Formula; Space group; Case; Functional; Remark; Result; experiment
BaPRb; No. 194; -; r2SCAN+rVV10; -; ΔEf -0.89 eV/atom; -
lithium borocarbide (LiBC); No. 194; temperature: 300; r²SCAN; -; "largest eigenvalue of κ_lat (r2SCAN, phonon BTE, T = 300 K) 129.75 W/m-K; lattice contribution to the thermal conductivity at room temperature (directional average, single isotope per element, r2SCAN + BTE) 108.48 W/m-K; r2SCAN BTE 4ph share of heat-carrying phonon scattering at room temperature 10.7 %; MFP below which phonons contribute 50% of κ_lat at room temperature (r²SCAN, BTE) 42.3 nm; a-axis lattice thermal conductivity at room temperature (r2SCAN, phonon BTE) 129.75 W/m-K; lattice contribution to the thermal conductivity along b at room temperature (Boltzmann transport, r2SCAN meta-GGA) 129.75 W/m-K"; -
CoNi2Cu; P4/mmm; -; GGA-PBEsol; -; "phonon-limited resistivity along the most conductive direction at room temperature 2.65 uOhm cm; mean spin polarisation of the phonon-limited current 88 %; unsigned mean current spin polarisation with phonon scattering alone 88 %; largest phonon-limited transport spin polarisation along any direction 89 %"; -
Au5Sb2; No. 166; -; r²SCAN; -; "transport spin polarization (negative if minority spins dominate) 0.00 %; smallest unscreened plasma frequency for any polarisation direction 6.10 eV; plasma frequency maximized over polarization directions 7.31 eV; product of bulk resistivity and electron mean free path 11.1 10⁻¹⁶ Ω m²; ρλ figure of merit along the optimum axis 10.1 10⁻¹⁶ Ω m²; resistivity scaling figure of merit ρ0 × λ (worst axis) 13.9 10⁻¹⁶ Ω m²"; -
Pb3CdO4; P-43n; -; r²SCAN; -; net spin moment 0.00 μ_B/atom; -
Be3Co2FeSi2; No. 123; -; r²SCAN; -; net spin moment 0.00 μ_B/atom; -
C4MoScTaTi; No. 187; -; r²SCAN; -; calculated VBM–CBM gap 0.00 eV; -
CaLiSn; No. 194; -; GGA-PBEsol; -; calculated VBM–CBM gap 0.00 eV; -
(1 0 0) Al2As4HgSi surface; No. 121; -; r²SCAN; -; specific surface energy 0.83 J/m^2; -
tungsten hemiboride (W2B); No. 140; -; r²SCAN; -; bulk modulus 349 GPa; -
B4HfTi; No. 71; -; r²SCAN; -; ΔEf -1.07 eV/atom; -
MnTi2O5; Cmcm; gap: G0W0, wavelength: 193, period: 100, width: 30, height: 150; r2SCAN+U with the gap of VASP's G0W0 from r2SCAN, with independent particles; -; "index of refraction of the film at 193 nm 2.10; optical constant k of the film at 193 nm 1.01"; -
HfCuSn; P63mc; -; r²SCAN; -; ΔEf -0.29 eV/atom; -
(0 0 1) BBeCNi2Zr surface; No. 107; spin-restricted; r²SCAN; -; specific surface energy 1.77 J/m^2; -
LaN6P3; No. 205; -; r²SCAN; -; average volume per atom 12.8 Å³ per atom; -
(11-20) CuGeIr3NaSb2SnTa3 surface; No. 160; -; r²SCAN; -; specific surface energy 1.84 J/m^2; -
BCuO2; No. 119; temperature: 300, mass of: B, mass: 27.0; Boltzmann equation in r2SCAN, with B's mass set to 27; -; "coherence fraction κC/(κP + κC) at room temperature from r2SCAN BTE calculations with one element's mass modified 0.36 %; four-phonon contribution to the total scattering rate of heat-carrying phonons at room temperature with one element's mass modified (BTE, r2SCAN) 12.7 %; mean free path Λ50 at which the normalized cumulative κ_lat reaches 0.5 (r²SCAN BTE, one element's mass modified, T = 300 K) 59.5 nm; a-axis lattice thermal conductivity κ_lat at room temperature with mass substitution on one element (r2SCAN, phonon BTE) 97.84 W/m-K; phonon thermal conductivity along the b axis at room temperature from r²SCAN Boltzmann transport calculations with the mass of one atomic species modified 97.84 W/m-K; κL along c at room temperature (r2SCAN BTE, mass of one atomic species changed) 58.73 W/m-K"; -
(1 0 0) B3CuP2S2 surface; No. 115; -; r²SCAN; -; specific surface energy 1.11 J/m^2; -
NbNi2Zr3; No. 227; spin-orbit: if heavy; isotropic Eliashberg theory in r2SCAN; -; superconducting Tc within the isotropic approximation to Eliashberg theory 11.1 K; -
lead(II) carbonate (PbCO3); No. 155; -; rev-vdW-DF2; -; crystal density 5.90 g/cc; PbCO3 (cerussite, Pnma): density 6.55 g/cm³ (from specific gravity)
NaO4PtRh; No. 74; -; r²SCAN; -; average volume per atom 12.3 Å³ per atom; -
B2 CoSc; -; -; r²SCAN; -; "max. atomic moment 1.18 Bohr magnetons; magnetic polarization J 0.00 T; absolute value of the spin polarization at EF 0.00 %"; -
Ag2La2NiO4; No. 123; -; r²SCAN; -; "crystal density 7.34 g/cc; energy relative to competing phases 318 meV/atom; cohesive energy (E_coh) 5.28 eV/atom; total DOS at the Fermi energy 0.12 per eV per atom"; -
CdGe2I6; R-3; -; HSE; -; calculated VBM–CBM gap 2.83 eV; -
Ba2OSe; No. 129; -; r2SCAN+rVV10; -; average volume per atom 29.1 Å³ per atom; -
CuSbSeTe; No. 11; -; HSE; -; net spin moment 0.00 μ_B/atom; -
O6Pb2ThZr; No. 100; element: Zr; harmonic phonons in HSE06+D3 (as a correction to r2SCAN+rVV10's); relaxed again to a c axis 8% shorter than its try's; "HSE06 frequency of the softest zone-centre optic mode (negative when imaginary) -58 1/cm; HSE06 highest zone-center phonon frequency without the non-analytical correction 680 1/cm; minimum phonon frequency over cell-doubling q-points from HSE06 (negative values denote imaginary frequencies) -57 1/cm; HSE06 most negative phonon frequency (0 if no imaginary modes) -58 1/cm; maximum phonon frequency (HSE06) 730 1/cm"; -
CaO2Sr; No. 166; temperature: 300; Boltzmann equation in PET-MAD, on a structure that the potential relaxed and DFT didn't; -; "off-diagonal fraction κOD/κL at room temperature (phonon Boltzmann transport, MLFF) 2.78 %; fractional four-phonon scattering rate Γ4/Γ_tot of heat-carrying phonons at room temperature from the Boltzmann transport equation (BTE) using an ML interatomic potential 7.7 %; MLIP-BTE mean free path Λ50 at 50% thermal conductivity accumulation at room temperature 27.0 nm; aa component of the lattice thermal conductivity tensor at room temperature (phonon Boltzmann equation, ML interatomic potential) 8.35 W/m-K; phononic thermal conductivity κph parallel to the crystallographic b axis at room temperature from the BTE with a machine learning potential (MLP) 8.35 W/m-K; c-axis phonon thermal conductivity κph at room temperature (Boltzmann transport equation, MLFF) 7.80 W/m-K"; -
TaBeB; P63/mmc; -; r²SCAN; -; "root-mean-square Fermi speed ⟨v_F²⟩^(1/2) 6.08 10⁵ m/s; a-axis plasma energy ħω_p 2.87 eV; plasma frequency for light polarized along b 2.87 eV; intraband plasma frequency for c-axis polarisation 2.93 eV"; -
AgGa3; Pmm2; spin-orbit: if heavy; r2SCAN with the coupling to phonons; -; γ (r2SCAN, with SOC correction if any) 5.04 mJ/(mol K²); -
Ge4MoN14Th4Ti; No. 81; -; r2SCAN with the gap of HSE06, with independent particles; -; "optical constant k of the film at 532 nm 0.00; index of refraction of the film at 532 nm 2.68"; -
BrCl2RbZn; No. 62; gap: G0W0; the Bethe-Salpeter equation (on r2SCAN's bands); -; "S1 exciton binding energy (BSE) 0.925 eV; energy of the first bright exciton relative to the lowest singlet exciton 0.000 meV; offset above S1 of the lowest singlet exciton that is not optically dark 0.000 meV; total oscillator strength of the lowest bright exciton 0.59 per nm³; f_osc (first bright exciton, optimal polarization) 1.8 per nm³; singlet–triplet exchange splitting of the lowest exciton 244.8 meV"; -